Computed values

[DFT-LDA] CaB2SiO6 in #148, +2% biaxial strain parallel to (11-20), zero out-of-plane strain: computed band gap = 5.63 eV
[PET-OMAD-S (machine-learned potential)] Si7C in P-4m2, -1.6% biaxial strain in the (110) plane: cell volume per atom = 16.9 Å3/atom
[HSE] Cd5ZnSeS3Te2 in #8, -1% isotropic strain within the (010) plane (remark: without LO-TO splitting): ω_max(Γ) = 294 cm-1
[HSE] InTaF6 in #148: cell volume per atom = 26.3 Å3/atom